Calculated properties

| formula | symmetry | system | functional | remark | ionization energy [eV] | expt. |
|---|---|---|---|---|---|---|
| HfMgPt2Sb2 | I-42d, #122 | (110) slab, 4.5 Å film | SCAN+rVV10 | - | 4.30 | - |
| Mo2S3Se3Ti | Cm, #8 | freestanding sheet, 2 layers | rVV10 | doubtful | 5.89 | - |
| MgCd2S2Te | P3m1 | (11-20) surface, 10.6 Å film | r²SCAN | - | 5.55 | - |
| IOSc | - | S substituting for O (site 2 of 2) in a sheet, 1 in 8 | r²SCAN+D3(BJ)-ATM | doubtful | 6.14 | - |
| Sc4C2SSe | P-6m2 | (11-20) surface, 8.6 Å film | PBEsol | - | 4.14 | - |
| BaZnTiSe4 | - | (100) film, about 12 Å thick (on the ordered crystal's own axes) | HISS | - | 6.66 | - |
| ordered GaP0.6As0.4 | Imm2, #44 | (010) slab, 9.8 Å film | TASK | - | 5.45 | - |
| CaRb2Se4Sn2 | C2/m, #12 | (010) slab, 6.2 Å film | HSE06 | doubtful: the cell's symmetry or starting geometry may have kept it from a lower structure | 4.93 | - |
| EuF3 | Pnma | (100) surface, 9.9 Å film | HSE06 | - | 8.89 | - |
| CuSbS2 | C2/c | (110) surface, 14.7 Å film | PBEsol | - | 4.65 | CuSbS2 (phase not stated): ionisation energy = 4.98 eV (surface cleaned in vacuo, thermally treated, XPS) |
| Ba2S3SeTi | Immm, #71 | (010) slab, 9.8 Å film | PBEsol | - | 4.42 | - |
| Hf2S5SeTi | - | freestanding sheet | PBEsol | - | 5.86 | - |
| Ca3STe2 | P63/mmc | (10-10) surface, 7.3 Å film | HSE06 | doubtful: the cells may differ in a second way, such as a distortion that only some of them made, so their differences needn't come from the stated change | 4.36 | - |
| ILaNiO6 | P312, #149 | (11-20) slab, 7.8 Å film | PBEsol | - | 5.45 | - |
| Fr2RbSb | P63/mmc, #194 | (0001) slab, 18.0 Å film | r²SCAN+D3(BJ) | - | 1.81 | - |
| Ba3In2Ge4 | C2/m | (110) surface, 8.4 Å film | r²SCAN | - | 2.73 | - |